compound & symmetry & functional & result \\
\hline
intermetallic Ca$_2$MgZn & P4/mmm, tetragonal & DFT-r2SCAN & elastic stiffness constant C$_{11}$ 50.0 GPa; elastic stiffness constant C$_{12}$ 17.6 GPa; elastic stiffness constant C$_{13}$ 25.1 GPa; elastic stiffness constant C$_{33}$ 36.9 GPa; elastic stiffness constant C$_{44}$ 32.5 GPa; elastic stiffness constant C$_{66}$ 20.5 GPa \\
monoclinic GaAlO3 & C2/m & DFT-r2SCAN & elastic stiffness constant C$_{46}$ 28.4 GPa \\
intermetallic YCu$_2$ZnGa & Imm2, orthorhombic & DFT-r2SCAN & elastic stiffness constant C$_{11}$ 129 GPa; elastic stiffness constant C$_{12}$ 84.4 GPa; elastic stiffness constant C$_{13}$ 80.0 GPa; elastic stiffness constant C$_{22}$ 102 GPa; elastic stiffness constant C$_{23}$ 108 GPa; elastic stiffness constant C$_{33}$ 121 GPa \\
SeSn$_2$Te & R3m, rhombohedral & r²SCAN+rVV10 & elastic stiffness constant C$_{11}$ 51.1 GPa; elastic stiffness constant C$_{12}$ 23.4 GPa; elastic stiffness constant C$_{13}$ 17.3 GPa; elastic stiffness constant C$_{33}$ 24.5 GPa; elastic stiffness constant C$_{44}$ 12.7 GPa; elastic stiffness constant C$_{14}$ -4.9 GPa \\
Li$_4$PbMnO$_6$ (lithium lead manganese oxide) & C2, monoclinic & r²SCAN+U & elastic stiffness constant C$_{46}$ -29.2 GPa \\
Sm$_3$Cu$_3$Sb$_4$ (samarium copper antimonide) & I$\bar{4}$3d, cubic & DFT-r2SCAN & elastic stiffness constant C$_{11}$ 154 GPa; elastic stiffness constant C$_{12}$ 44.2 GPa; elastic stiffness constant C$_{44}$ 54.2 GPa \\
Cu4O(AsO4)2 & P-1 & DFT-r2SCAN & elastic stiffness constant C$_{11}$ 185 GPa; elastic stiffness constant C$_{12}$ 40.8 GPa; elastic stiffness constant C$_{13}$ 77.1 GPa; elastic stiffness constant C$_{22}$ 90.3 GPa; elastic stiffness constant C$_{23}$ 35.9 GPa; elastic stiffness constant C$_{33}$ 172 GPa \\
α-Co2P2O7 & P21/c & r²SCAN+U & elastic stiffness constant C$_{44}$ 57.5 GPa; elastic stiffness constant C$_{55}$ 57.6 GPa; elastic stiffness constant C$_{66}$ 56.9 GPa; elastic stiffness constant C$_{15}$ -16.4 GPa; elastic stiffness constant C$_{25}$ -17.0 GPa; elastic stiffness constant C$_{35}$ 7.3 GPa \\
CuGeHo$_3$S$_7$ & P6$_3$, hexagonal & DFT-r2SCAN & elastic stiffness constant C$_{11}$ 134 GPa; elastic stiffness constant C$_{12}$ 43.1 GPa; elastic stiffness constant C$_{13}$ 55.8 GPa; elastic stiffness constant C$_{33}$ 65.9 GPa; elastic stiffness constant C$_{44}$ 41.1 GPa \\
Mn3Sc3S8 & C2/m & DFT-r2SCAN & elastic stiffness constant C$_{46}$ 8.6 GPa \\
La2Pd6Sb3 & P-62m & DFT-r2SCAN & elastic stiffness constant C$_{11}$ 138 GPa; elastic stiffness constant C$_{12}$ 92.0 GPa; elastic stiffness constant C$_{13}$ 71.6 GPa; elastic stiffness constant C$_{33}$ 139 GPa; elastic stiffness constant C$_{44}$ 29.3 GPa \\
intermetallic SrRh & P6$_3$/mmc, hexagonal & DFT-r2SCAN & elastic stiffness constant C$_{11}$ 83.7 GPa; elastic stiffness constant C$_{12}$ 33.1 GPa; elastic stiffness constant C$_{13}$ 35.0 GPa; elastic stiffness constant C$_{33}$ 186 GPa; elastic stiffness constant C$_{44}$ 15.3 GPa \\
In$_2$AlF$_5$ (indium aluminum fluoride) & C2/c, monoclinic & r²SCAN+rVV10 & elastic stiffness constant C$_{44}$ 10.3 GPa; elastic stiffness constant C$_{55}$ 14.7 GPa; elastic stiffness constant C$_{66}$ 32.2 GPa; elastic stiffness constant C$_{15}$ 1.5 GPa; elastic stiffness constant C$_{25}$ -3.0 GPa; elastic stiffness constant C$_{35}$ -0.8 GPa \\
double perovskite NbO$_6$ScSr$_2$ & P2$_1$/c, monoclinic & DFT-r2SCAN & elastic stiffness constant C$_{44}$ 95.3 GPa; elastic stiffness constant C$_{55}$ 92.5 GPa; elastic stiffness constant C$_{66}$ 82.6 GPa; elastic stiffness constant C$_{15}$ -1.3 GPa; elastic stiffness constant C$_{25}$ 1.3 GPa; elastic stiffness constant C$_{35}$ -1.0 GPa \\
Ni(BF4)2 & C2/c & r²SCAN+U+rVV10 & elastic stiffness constant C$_{46}$ -2.1 GPa \\
intermetallic Mg$_4$Ir$_3$Cu & I4/mmm, tetragonal & DFT-r2SCAN & elastic stiffness constant C$_{11}$ 244 GPa; elastic stiffness constant C$_{12}$ 48.5 GPa; elastic stiffness constant C$_{13}$ 112 GPa; elastic stiffness constant C$_{33}$ 181 GPa; elastic stiffness constant C$_{44}$ 93.5 GPa; elastic stiffness constant C$_{66}$ 28.0 GPa \\